Calculated properties

Crystal, Space group, System, Method, Remark, Result, lab value
TaAsCl, P-6m2, "Se substituting for Cl, 1 in 8", PBE+D3(BJ), -, cell length a 3.117 Å; c 13.79 Å; mean distance between the dopant and its 3 nearest neighbours 2.570 Å; volumetric strain based on volume per atom -0.021 %, -
Ge3C5, P-43m, "Si incorporated on the Ge sublattice, 1 in 24", DFT (PBE), -, calculated widest band gap in the vicinity of the Fermi level 1.123 eV; calculated E_gap (HOMO-LUMO) 1.123 eV, -
M'-TaLuO4, P2/c, "(010)-oriented surface, 16.2 Å film", DFT (PBE), doubtful: it includes the strain energy of another functional's geometry, surface energy 0.5 J/m^2, -
β-Sn3N4, P63/m, "(0001) surface, 8.6 Å film", DFT (PBEsol), -, surface energy 1.7 J/m^2, -
HfTi3Si2Ge2, Fmmm, -, DFT (LDA), -, N(E) within ~0.4 eV of EF 0.648 states/eV per atom, -
LiSr3IrO6, R-3c, -, SCAN, doubtful: it includes the strain energy of another functional's geometry, formation energy -2.4 eV per atom, -
MoSiC2, R3m, -, PET-OMat-S (machine-learned potential), -, V/N 12 Å^3/atom, -
RuNiSi4, P4/mmm, "(101) surface, 6.4 Å film", r2SCAN+rVV10, -, surface energy 1.4 J/m^2, -
AuO2, -, "film, in (001) orientation,, about 7 Å thick", DFT (PBEsol), -, cell length a 4.157 Å; average nearest-neighbor distance 2.087 Å; height difference Δz between the highest and lowest atoms 5.728 Å, -
YInAlN3, Cm, -, SevenNet-0 (machine-learned potential), -, B0 131 GPa, -
willemite-II Si3N4, I-43d, "In substituting for Si, 1 in 12", B3LYP, "doubtful: the k-mesh, or the interpolation on it, may be too coarse", calculated widest band gap in the vicinity of the Fermi level 4.919 eV; net spin magnetization integrated over the cell 0.250 μB; max. atomic spin moment ms 0.025 μB, undoped Si3N4 (amorphous): band gap 5.0 eV (298 K)
NiCo4Si10, C2/m, -, DFT (PBE), -, cell length a 12.58 Å; b lattice parameter 3.797 Å; c 9.307 Å; interaxial angle β in the conventional cell 119.6 deg, -